Formula  System  Theory  Remark  Result
hydroxylated monoclinic ZrO₂(1̄11) surface (4.5 bridging OH/nm²)  C atom (in C10H31N5Ta; bonded to 3 H and N; one of 10 alike) of reacted Ta(NMe2)5 (turned into C10H31N5Ta (with H from the slab, on O)), at a coverage of 0.75/nm²  r2SCAN ΔSCF on r2SCAN+rVV10 geometries  not checked against measurements; other products may be lower  C 1s CLS relative to the C bound to 3 H and N in gas-phase PDMAT -0.24 eV; initial-state part of the C 1s shift (relative to C bonded to 3 H and N in gaseous Ta(NMe2)5) 0.54 eV; final-state (screening) part of the C 1s shift (relative to C bonded to 3 H and N in gaseous Ta(NMe2)5) -0.78 eV
bare (0001) β-Si₃N₄  C atom (bonded to H, 2 C and Pt; one of 2 alike) of intact adsorbed Pt(MeCp)Me3, at a coverage of 0.67/nm²  r2SCAN ΔSCF on r2SCAN+rVV10 geometries  not checked against measurements; the surface is metastable, as it has a lower form; partly dissociated, with a bond stretched by over 18%; at best metastable, as a reacted form is lower  core-level C 1s binding-energy shift (relative to C bonded to H, 2 C and Pt in gaseous Pt(MeCp)Me3, a mean over 2 such atoms) 0.03 eV; initial-state part of the C 1s shift (relative to C bonded to H, 2 C and Pt in gaseous Pt(MeCp)Me3, a mean over 2 such atoms) 1.29 eV; final-state (screening) part of the C 1s shift (relative to C bonded to H, 2 C and Pt in gaseous Pt(MeCp)Me3, a mean over 2 such atoms) -1.26 eV
(101) surface of α-cristobalite SiO₂ bearing 2.4 trimethylsiloxy and 2.4 OH groups per square nanometer  C atom (in a molecule with no bond to the surface; bonded to N and 2 C; C-N 1.37 Å, C-C 1.40 to 1.41 Å) of intact adsorbed benzotriazole, at a coverage of 0.61/nm²  PBEsol ΔSCF on r2SCAN+rVV10 geometries  not checked against measurements; one of several forms of this termination  core-level C 1s binding-energy shift (relative to C bonded to N and 2 C in gaseous benzotriazole, 1.38, 1.40 and 1.41 Å from its heavy neighbours) -0.70 eV
hydroxylated anatase TiO₂(001) surface (4.7 terminal OH/nm²)  C atom (in C6H18N3Ti; bonded to 3 H and N; one of 6 alike) of the adsorbed product of the step O-H* + Ti(NMe2)4 → O-Ti(NMe2)3* + HNMe2, at a coverage of 0.78/nm²  r2SCAN ΔSCF on r2SCAN+rVV10 geometries  not checked against measurements; the real surface's full reconstruction is left out; the product may have lower forms  shift of the C 1s binding energy relative to C bonded to 3 H and N in gaseous Ti(NMe2)4, mean over 8 alike atoms -0.19 eV; initial-state part of the C 1s shift (relative to C bonded to 3 H and N in gaseous Ti(NMe2)4, a mean over 8 such atoms) 0.76 eV; final-state (screening) part of the C 1s shift (relative to C bonded to 3 H and N in gaseous Ti(NMe2)4, a mean over 8 such atoms) -0.95 eV